Calculated properties

formula, space group, system, theory, remark, result
GePt5Sc2, "Pbam, no. 55", "gold-on-platinum substitution (site 2 of 3), doped with 10% gold", r²SCAN-L, -, density of states within about 0.4 eV of the Fermi level 0.462 states/eV per atom
O4PtSn, -, 2D sheet, GGA-PBEsol, -, ionization energy 7.29 eV
In2SSc2, "R-3m, no. 166", -, r²SCAN, -, lattice constant a 3.527 Å; lattice constant c 31.45 Å; density 5.171 g/cm³; mean distance to the nearest neighbour 2.645 Å; shortest distance between two atoms 2.530 Å
Co5IrSc6 (010) surface, "Cmmm, no. 65", thickness t = 6.6 Å, GGA-PBEsol, -, theoretical band gap 0.00 eV
Ga2LaRh3, "P6/mmm, no. 191", "calcium-on-lanthanum substitution, site fraction 1/6", r²SCAN+SOC, -, density of states within about 0.4 eV of the Fermi level 0.486 states/eV per atom
BaMg2S3, Immm, "(010) surface, 10.3 Å film", HSE, -, ionization energy 5.53 eV
In8P3As2Sb3, Cm, "neutral Sb vacancy (site 3 of 3), 48-atom cell", r²SCAN, doubtful, net spin moment of the cell 0.128 μB; largest spin moment on one atom 0.036 μB
CdZr, "P4/nmm, no. 129", "neutral antisite cadmium on the zirconium sublattice, cadmium-rich, 36 atoms/cell", GGA-PBEsol, -, defect formation energy 0.11 eV
4Hb-Se2Ta, -, "germanium-on-selenium substitution (site 1 of 2), site fraction 1/24", rVV10, -, substitution energy 1.90 eV
SrCa5O6, C2/m, -, GGA-PBEsol, -, lowest optical phonon at the zone centre (negative if imaginary) 150.9 cm⁻¹
Na6O9S2, "I4/mmm, no. 139", "selenium-on-oxygen substitution (6-fold site), site fraction 1/18", GGA-PBEsol, -, onset of strong absorption (10 per μm) 4.959 eV; reflectance at 589 nm 6.418 %; refractive index at 589 nm 1.679; extinction coefficient at 589 nm 0.000; refractive index at 193 nm 1.785; extinction coefficient at 193 nm 0.247
AuV2, "Fmmm, no. 69", -, DFT-LDA, -, density of states within about 0.4 eV of the Fermi level 0.903 states/eV per atom